Simulation summary

We ran PBEsol on HSE06 geometries on interstitial H (charge +1; 1.7 Å into the Si from the interface; nearest its centre are H at 0.0 Å, Si at 1.6 Å and Si at 1.6 Å) in a stack of SiO₂/Si(110) interface (remark: atoms' shifts narrowly missed their lab check; one small model of the interface) and found that its initial-state Si 2p binding-energy shift caused by the defect (one atom 3.0 Å from the defect's centre) is 0.44 eV, its initial-state Si 2p binding-energy shift caused by the defect (one atom 3.2 Å from the defect's centre) is 0.56 eV, its initial-state Si 2p binding-energy shift caused by the defect (one atom 3.3 Å from the defect's centre) is 0.39 eV, its initial-state Si 2p binding-energy shift caused by the defect (mean over 2 atoms 3.4 Å from the defect's centre) is 0.39 eV, its initial-state Si 2p binding-energy shift caused by the defect (one atom 3.5 Å from the defect's centre) is 0.37 eV and its initial-state Si 2p binding-energy shift caused by the defect (one atom 3.7 Å from the defect's centre) is 0.56 eV.

When a Si vacancy with added 2 H (charge -1; spin moment 1 μB; 2.5 Å into the Si0.75Ge0.25 from the Si0.75Ge0.25/SiO2 interface at the channel's upper face; nearest its centre are H at 0.9 Å, H at 0.9 Å and Si at 2.3 Å) in a stack of HfO₂/SiO₂ dielectric stack on the (001) surface of Si₀.₇₅Ge₀.₂₅ constrained in plane to the Si lattice constant is calculated with PBEsol on HSE06 geometries (remark: atoms' shifts narrowly missed their lab check; one small model of the interface; the alloy is an ordered stand-in), the initial-state Si 2p binding-energy shift caused by the defect (one atom 2.3 Å from the defect's centre, the lower in value of 2 sorts there) is -0.54 eV, the initial-state Si 2p binding-energy shift caused by the defect (one atom 2.3 Å from the defect's centre, the higher in value of 2 sorts there) is -0.47 eV, the initial-state Si 2p binding-energy shift caused by the defect (one atom 2.5 Å from the defect's centre) is -0.51 eV, the initial-state Si 2p binding-energy shift caused by the defect (one atom 2.7 Å from the defect's centre) is -0.66 eV, the initial-state Si 2p binding-energy shift caused by the defect (one atom 3.6 Å from the defect's centre) is -0.13 eV and the initial-state Si 2p binding-energy shift caused by the defect (mean over 2 atoms 3.7 Å from the defect's centre) is -0.18 eV.

We ran PBEsol on HSE06 geometries on interstitial H (charge +1; 1.4 Å into the Si0.75Ge0.25 from the interface; nearest its centre are H at 0.0 Å, Si at 1.6 Å and Si at 1.7 Å) in a stack of SiO₂/Si₀.₇₅Ge₀.₂₅(110) strained to Si (remark: atoms' shifts narrowly missed their lab check; one small model of the interface) and found that its initial-state Si 2p binding-energy shift caused by the defect (one atom 3.3 Å from the defect's centre) is 0.38 eV, its initial-state O 1s binding-energy shift caused by the defect (one atom 3.8 Å from the defect's centre) is 0.30 eV, its initial-state O 1s binding-energy shift caused by the defect (one atom 3.9 Å from the defect's centre) is 0.29 eV, its initial-state Si 2p binding-energy shift caused by the defect (mean over 2 atoms 3.9 Å from the defect's centre) is 0.33 eV, its initial-state Si 2p binding-energy shift caused by the defect (mean over 2 atoms 4.0 Å from the defect's centre) is 0.33 eV and its initial-state O 1s binding-energy shift caused by the defect (one atom 4.1 Å from the defect's centre) is 0.27 eV.

When a Si dangling bond (backed by two Si and one Ge, a centre of the Pb family) (charge 0; spin moment 1 μB; 0.9 Å into the Si0.5Ge0.5 from the interface; nearest its centre are Si at 0.0 Å, Si at 2.3 Å and Si at 2.3 Å) in a stack of SiO₂/Si₀.₅Ge₀.₅(001) strained to Si is calculated with PBEsol on HSE06 geometries (remark: atoms' shifts narrowly missed their lab check; one small model of the interface; the alloy is an ordered stand-in), the initial-state Si 2p binding-energy shift caused by the defect (one atom 0.0 Å from the defect's centre) is 0.02 eV, the initial-state Si 2p binding-energy shift caused by the defect (mean over 2 atoms 2.3 Å from the defect's centre) is 0.00 eV, the initial-state Ge 2p binding-energy shift caused by the defect (one atom 2.4 Å from the defect's centre) is -0.03 eV, the initial-state O 1s binding-energy shift caused by the defect (one atom 3.1 Å from the defect's centre) is -0.03 eV, the initial-state O 1s binding-energy shift caused by the defect (one atom 3.5 Å from the defect's centre) is -0.01 eV and the initial-state O 1s binding-energy shift caused by the defect (one atom 3.7 Å from the defect's centre) is 0.00 eV.

We ran PBEsol on HSE06 geometries on an O vacancy (charge +2; 0.3 Å into the amorphous SiO2 from the interface; nearest its centre are Si at 2.0 Å, Si at 2.7 Å and O at 2.7 Å) in a stack of SiO₂ on (11̄00) 4H-SiC (remark: atoms' shifts narrowly missed their lab check; one small model of the interface) and found that its initial-state Si 2p binding-energy shift caused by the defect (one atom 3.4 Å from the defect's centre, the higher in value of 2 sorts there) is 1.08 eV, its initial-state Si 2p binding-energy shift caused by the defect (one atom 3.6 Å from the defect's centre, the lower in value of 2 sorts there) is 1.06 eV and its initial-state Si 2p binding-energy shift caused by the defect (one atom 3.6 Å from the defect's centre, the higher in value of 2 sorts there) is 1.18 eV.

We ran PBEsol on HSE06 geometries on interstitial H (charge -1; 5.4 Å into the amorphous Si3N4 from the interface at the N face (000-1) of Al0.25Ga0.75N; nearest its centre are H at 0.0 Å, Si at 1.4 Å and H at 1.7 Å) in a stack of Si₃N₄/Al₀.₂₅Ga₀.₇₅N stack with interfaces on the polar Al₀.₂₅Ga₀.₇₅N faces (remark: atoms' shifts narrowly missed their lab check; one small model of the interface; includes a wider rearrangement of the stack) and found that its initial-state Si 2p binding-energy shift caused by the defect (one atom 1.4 Å from the defect's centre) is -1.35 eV, its initial-state N 1s binding-energy shift caused by the defect (one atom 2.1 Å from the defect's centre) is -0.42 eV, its initial-state N 1s binding-energy shift caused by the defect (one atom 2.3 Å from the defect's centre) is -0.48 eV, its initial-state N 1s binding-energy shift caused by the defect (one atom 2.4 Å from the defect's centre) is -2.03 eV, its initial-state N 1s binding-energy shift caused by the defect (one atom 2.5 Å from the defect's centre, the lower in value of 2 sorts there) is -0.71 eV and its initial-state N 1s binding-energy shift caused by the defect (one atom 2.5 Å from the defect's centre, the higher in value of 2 sorts there) is -0.48 eV.

When interstitial O (charge 0; 3.5 Å into the Si from the Si/SiO2 interface at the channel's upper face; nearest its centre are O at 0.0 Å, Si at 1.6 Å and Si at 1.6 Å) in a stack of HfO₂ on Si(001) with an interfacial SiO₂ layer is calculated with PBEsol on HSE06 geometries (remark: atoms' shifts narrowly missed their lab check; one small model of the interface), the initial-state Si 2p binding-energy shift caused by the defect (one atom 3.6 Å from the defect's centre) is 0.03 eV, the initial-state Si 2p binding-energy shift caused by the defect (one atom 3.7 Å from the defect's centre) is 0.06 eV, the initial-state Si 2p binding-energy shift caused by the defect (one atom 3.8 Å from the defect's centre) is 0.08 eV, the initial-state Si 2p binding-energy shift caused by the defect (one atom 3.9 Å from the defect's centre) is 0.02 eV, the initial-state Si 2p binding-energy shift caused by the defect (mean over 2 atoms 4.0 Å from the defect's centre) is 0.06 eV and the initial-state Si 2p binding-energy shift caused by the defect (mean over 2 atoms 4.1 Å from the defect's centre) is 0.05 eV.

When an O vacancy with 2 La in place of Hf and Zr beside it (charge -2; 0.8 Å into the orthorhombic Hf0.5Zr0.5O2 from the interface; nearest its centre are La at 1.7 Å, O at 1.9 Å and La at 1.9 Å) in a stack of (100)-oriented orthorhombic Hf₀.₅Zr₀.₅O₂ on amorphous SiO₂ is calculated with PBEsol on HSE06 geometries (remark: atoms' shifts narrowly missed their lab check; one small model of the interface; the alloy is an ordered stand-in), the initial-state Si 2p binding-energy shift caused by the defect (one atom 3.7 Å from the defect's centre) is -0.39 eV, the initial-state O 1s binding-energy shift caused by the defect (one atom 3.9 Å from the defect's centre) is -0.83 eV, the initial-state O 1s binding-energy shift caused by the defect (one atom 4.0 Å from the defect's centre) is -0.63 eV, the initial-state Si 2p binding-energy shift caused by the defect (one atom 4.0 Å from the defect's centre) is -0.57 eV, the initial-state Si 2p binding-energy shift caused by the defect (one atom 4.3 Å from the defect's centre) is -0.48 eV and the initial-state O 1s binding-energy shift caused by the defect (one atom 4.4 Å from the defect's centre) is -0.02 eV.

We ran PBEsol on HSE06 geometries on an O vacancy (charge 0; 2.9 Å into the amorphous SiO2 from the interface; nearest its centre are Si at 1.2 Å, Si at 1.3 Å and O at 2.3 Å) in a stack of amorphous Al2O3 on amorphous SiO2 (remark: atoms' shifts narrowly missed their lab check; one small model of the interface) and found that its initial-state Si 2p binding-energy shift caused by the defect (one atom 3.8 Å from the defect's centre, the higher in value of 2 sorts there) is 0.42 eV, its initial-state O 1s binding-energy shift caused by the defect (one atom 3.8 Å from the defect's centre) is 0.05 eV, its initial-state Si 2p binding-energy shift caused by the defect (one atom 3.9 Å from the defect's centre) is 0.22 eV, its initial-state Si 2p binding-energy shift caused by the defect (one atom 4.0 Å from the defect's centre) is 0.01 eV and its initial-state O 1s binding-energy shift caused by the defect (one atom 4.0 Å from the defect's centre) is -0.02 eV.